Compound & Symmetry & System & Functional & Remark & Result \\
\hline
low-density a-InGaZnO$_4$ model with ρ = 5.24 g·cm⁻³ & - & O atom (bonded to 1 In, 1 Ga and 2 Zn at 1.88 to 2.16 Å), quenched structure 7, no defects & r2SCAN with semicore states & such values missed their lab check; a learned potential made the glass & ¹⁷O quadrupole coupling C_Q (eQV_zz/h) 2.38 MHz \\
Si dangling bond (backed by three N) near the interface of SiO2 on Si3N4 & - & in the amorphous Si$_3$N$_4$, 6.8 Å away from interface 1 & HSE06 & one site in one model; this method missed its lab check & Fermi-contact term A$_{iso}$ for Si-29, atom of highest spin density, q = 0 -978.0 MHz \\
amorphous oxide of In and Zn in the atomic ratio 1:2 & - & O atom (bonded to 2 In and 1 Zn; 3.52 Å from the defect) at interstitial H (charge -1; as a hydroxyl; nearest metals Zn at 2.5 Å, Zn at 2.5 Å, In at 2.5 Å, Zn at 2.6 Å and Zn at 2.8 Å) & LAK on r2SCAN geometries & such values missed their lab check; a learned potential made the glass; metals trap two of the electrons, and in HSE06 such forms are almost never as stable as charge +1 & ¹⁷O quadrupole coupling C_Q (eQV_zz/h) 4.15 MHz \\
amorphous phase of In-Ga-Zn-O with 1:1:2 cation stoichiometry & - & Zn atom (with a share of the trapped electrons; neighbours O at 1.96, 1.99 and 2.48 Å; nearest metal Zn at 2.40 Å; 1.63 Å from the defect) at an O vacancy (charge 0; the missing O was bonded to 1 In, 1 Ga and 2 Zn; nearest metals Zn at 1.6 Å, Zn at 1.7 Å, In at 2.1 Å, Ga at 2.9 Å and Ga at 3.7 Å) & r2SCAN ΔSCF & not checked against measurements; a learned potential made the glass; includes a lasting rearrangement of the glass & core-electron binding energy shift ΔCEBE of Zn 2p from the Zn mean in the defect-free film 0.14 eV \\
nitrogen substituting for oxygen in amorphous indium zinc oxide with In:Zn = 1:3 & - & O site, host d(O–Zn) = 1.96, 1.96, 2.00, 2.05 Å, E$_F$ = E$_{CBM}$, μ = ½E(N$_2$) and ½E(O$_2$) & HSE06 & a learned potential made the glass; not checked against measurements, and a related check on crystals missed; a single hole may be bound too weakly; one site in one model & ΔE$_f$ (charge 0) 4.75 eV \\
*IrO(CH$_2$CHCHCH$_2$) → *Ir(CH$_2$CHCHCH$_2$) + *O over Ir(211) & - & - & harmonic transition-state theory on optB88-vdW//rev-vdW-DF2 & the same calculation in rev-vdW-DF2 missed its lab check on barriers; the barrier may be far too high, as the path may not begin at the reactant's lowest pose & log10 k$_f$(200 °C) in s⁻¹ 6.3; log10 k$_f$(300 °C) in s⁻¹ 7.5; log10 k$_f$(400 °C) in s⁻¹ 8.3; log10(k$_{rev}$/s⁻¹) at 300 °C, per site at unit coverages 1.4 \\
clean GaN(0001) 2x2, Ga adatom model & - & reaction H2O(g) → OH* + H* (dissociative adsorption; OH goes to the Ga rest atom and H to the Ga adatom) at an adatom and the nearest rest atom (bare Ga and bare Ga), surface cell area 1.05 nm² & transition-state theory on HSE06-D3(BJ)//r2SCAN+rVV10 & r2SCAN+rVV10 missed its lab check on barriers & log10 r (r in s⁻¹ per free site), from the gas phase at 1 Torr and 1100 °C 4.7; log10 of the rate coefficient in s⁻¹ for crossing the barrier out of the adsorbed state at 700 °C 9.7; log10 of the rate coefficient in s⁻¹ for crossing the barrier out of the adsorbed state at 900 °C 10.2; log10 of the rate coefficient in s⁻¹ for crossing the barrier out of the adsorbed state at 1100 °C 10.6 \\
S substituting for Si at the coincidence interface of tetragonal MoSi2(110) with Si-terminated 3C-SiC(111) & - & one solute atom per 0.71 nm², matched at 4:9 surface cells, rotated by 0.1°, SiC strained by -2% and -2.3% & r2SCAN & this method missed its lab check; an idealized interface, with no sites tried inside the SiC & Rice-Wang ΔW$_{sep}$ per solute, solute retained on the cleaved MoSi$_2$ surface (< 0 embrittling) -0.40 eV; ΔW$_{sep}$ (solute on the MoSi$_2$ fracture surface) -0.09 J/m^2 \\
Y_Al–O_N complex at the 180° domain wall lying in the (11-20) plane of wurtzite AlN & - & armchair inversion DW, two-site defect carrying charge +1 at (0.333, 0.667, 0) and (-0.333, 0.333, 0) in the high-symmetry nonpolar cell, 1 per 107 Å² of DW, motion in the flat-wall approximation & LDA on r2SCAN+rVV10 geometries & not checked against measurements & energy barrier for moving the defect-free domain wall over the same wall area 1.946 eV \\
uncharged aqueous species [Si(C$_2$HO$_4$)(OH)$_3$(H$_2$O)] & - & trigonal bipyramidal, singlet, ligand bound by 1 carboxyl O, protonated at carboxyl O; ligand, in any protonation state: oxalate & B3LYP-D4/C-PCM with no outer waters & - & max. harmonic vib. freq. 3818 cm^-1 \\
hexagonal YRhSn & P-62m, no. 189 & crystal structure from r2SCAN & HSE06 + Boltzmann transport with a constant mean free path & the same calculation in r2SCAN missed its lab check; so anisotropic that a polycrystal's value can lie far from the mean & apparent carrier concentration from the magnitude of the mean Hall coefficient at 295 K 2.11 ×10²² cm⁻³; Hall mobility at 295 K normalized to a 1 nm mean free path 1.40 cm2/V·s \\
interstitial H near the interface of amorphous HfO2 on amorphous SiO2 & - & 5.5 Å into the amorphous HfO2 from interface 2, bonded to 1 O at charge +2, bonded to 3 Hf at charge -1 & TASK & one site in one model; one charge is only metastable; a charge may be bound only by the small cell; the same calculation in HSE06 missed its lab check & Fermi level above the amorphous HfO$_2$ VBM at which charge states +2 and +1 have equal formation energy -1.15 eV \\